Simulation summary

When GaAl2PAs2 (space group Imm2, orthorhombic) is calculated with r²SCAN, the atomic volume is 22 Å³/atom. When SnGeTe3 (space group R-3, rhombohedral) is calculated with LDA (remark: doubtful: it includes the strain energy of another functional's geometry), the heat of formation is 0.0 eV per atom. When MgAg2PbS4 (space group P-42m, tetragonal) is calculated with GGA-PBEsol, the atomic volume is 24 Å³/atom. We ran optB86b-vdW on BaZnSi3 (space group I-4m2, tetragonal) (on the lattice of BaZnAl3) and found that its density of states N(E) averaged over approximately EF ± 0.2 eV is 0.391 states/eV per atom. When KAlH2 (space group Cmcm) is calculated with TASK (remark: doubtful), the harmonic average of the effective mass of holes over crystal directions is 0.351 m₀. When MgLaCu2Zn2 (space group P-3m1, trigonal) (on the lattice of MgLaAu2Zn2) is calculated with r²SCAN, the lowest optical phonon frequency at Γ (imaginary shown as negative) is 71.60 cm-1. We ran HSE on CsRbO2Cl (space group Cm, monoclinic) and found that its density of states N(E) averaged over approximately EF ± 0.2 eV is 0.958 states/eV per atom, its polycrystalline shear modulus in the Voigt-Reuss-Hill approximation is 6.43 GPa, its modulus of elasticity (Hill average) is 16.90 GPa, its Poisson's ratio (Hill) is 0.314, its longitudinal sound velocity vl (polycrystalline) is 2.737 km s⁻¹ and its transverse wave speed cT in a polycrystalline solid is 1.425 km s⁻¹. When Lu3HfPd4 (space group Cm, monoclinic) (+0.8% uniaxial strain along [001]) is calculated with PET-OMat-S (machine-learned potential), the E_strained − E_unstrained is 0.364 meV/atom and the σ_uniaxial (tensile > 0) is 0.691 GPa. When HfTeH2 (space group I4mm, tetragonal) is calculated with PET-OMat-S (machine-learned potential), the heat of formation is -0.5 eV per atom. We ran r²SCAN on SnSi11 (space group Pmm2, orthorhombic) (remark: without LO-TO splitting) and found that its top zone-centre optical mode is 508 cm-1. We ran GGA-PBEsol on MgFe2O3 (space group Immm, orthorhombic) and found that its density of states N(E) averaged over approximately EF ± 0.4 eV is 0.440 states/eV per atom, its spin polarization ratio near the Fermi energy is -78.67 %, its max. Γ phonon freq. (computed cell) is 494.1 cm-1 and its maximum spin magnetic moment on a single atom is 3.494 μ_B. We ran HSE on Zr3HfCN3 (space group I4mm) and found that its density of states N(E) averaged over approximately EF ± 0.2 eV is 0.227 states/eV per atom. When GaAl2BP4 (space group P3m1, trigonal) (+1% biaxial strain in the (0001) plane) is calculated with HSE, the computed lowest direct bandgap is 1.477 eV. We ran HSE on HgBe2S2Se (space group R3m, rhombohedral) and found that its D_calc is 5.397 g/cm³, its average nearest-neighbor distance is 2.207 Å, its lattice constant a is 3.670 Å, its lattice parameter c is 28.63 Å and its average of the 4 shortest interatomic distances from the Be site is 2.197 Å. When ordered In0.8Al0.2Sb (space group R3m, rhombohedral) is calculated with PET-OMAD-S (machine-learned potential) (remark: without LO-TO splitting), the top zone-centre optical mode is 306 cm-1. When SrAuSb (space group P-6m2, hexagonal) (+0.8% uniaxial strain along [11-20]) is calculated with r²SCAN (remark: without LO-TO splitting), the top zone-centre optical mode is 148 cm-1. When CaZrIr2 (space group P4/mmm) (-4.5% biaxial strain in the (001) plane) is calculated with HSE, the atomic volume is 18 Å³/atom. We ran HSE on ScCu2Al (space group Fm-3m) and found that its heat of formation is -0.4 eV per atom. When TaRh2Cu (space group Pmmm) is calculated with LDA (remark: doubtful: it includes the strain energy of another functional's geometry), the heat of formation is -0.4 eV per atom. When Hf2TiSe6 (space group P-3m1, trigonal) (on the lattice of Hf2TiS6) is calculated with HSE06+D3(BJ) (remark: without LO-TO splitting), the top zone-centre optical mode is 345 cm-1. We ran WC on MgCN2 (space group R-3m, rhombohedral) (+2% biaxial strain in the (0001) plane) and found that its E_strained − E_unstrained is 4.124 meV/atom and its average in-plane stress (tensile positive) is 3.188 GPa. We ran GGA-PBEsol on Sc3AuIn2Al3 (space group P-62m, hexagonal) (remark: without LO-TO splitting) and found that its top zone-centre optical mode is 332 cm-1. When Ti3Pt3SnSi2 (space group Imm2, orthorhombic) is calculated with r²SCAN, the lowest optical phonon frequency at Γ (imaginary shown as negative) is 101.3 cm-1, the isotropic average of the lattice thermal conductivity tensor at 300 K is 17.00 W/(m·K) and the isotopically pure lattice thermal conductivity κ_pure at 300 K, averaged over x, y and z is 17.35 W/(m·K). We ran HSE on HfNb2TaC4 (space group P2/m, monoclinic) and found that its density of states N(E) averaged over approximately EF ± 0.2 eV is 0.264 states/eV per atom. We ran GGA-PBEsol on ZnAlBiTe (space group R3m, rhombohedral) (remark: doubtful: the gap is so narrow that the bands may be inverted) and found that its average electron effective mass is 0.02 m₀. When Sc3InO (space group Pmmm) is calculated with r²SCAN, the density of states N(E) averaged over approximately EF ± 0.2 eV is 0.548 states/eV per atom, the free-carrier plasma energy averaged over all directions is 3.213 eV and the (ρλ)_avg over directions is 18.30 10⁻¹⁶ Ω m². When CsAcSeTe (space group R3m) (-0.8% uniaxial strain along [0001]) is calculated with HSE, the computed Eg is 2.7 eV. When CsRbTe (space group P4/nmm) (+3% biaxial strain in the (001) plane) is calculated with PBEsol+D3(BJ)-ATM, the E_strained − E_unstrained is 5.729 meV/atom and the average in-plane stress (tensile positive) is 0.611 GPa. When RaSr2Se3 (space group P-3m1) (+2% biaxial strain in the (11-20) plane) is calculated with r²SCAN+D3(BJ)-ATM, the ε(0) is 12. We ran r²SCAN on NaLiSnO3 (space group C2, monoclinic) and found that its ε(0) is 8. When LaSb2O4I (space group P4/mmm, tetragonal) is calculated with MACE-MPA-0 (machine-learned potential), the heat of formation is -2.0 eV per atom. We ran r²SCAN on Sc3N2 (space group P-3m1, trigonal) and found that its heat of formation is -1.8 eV per atom.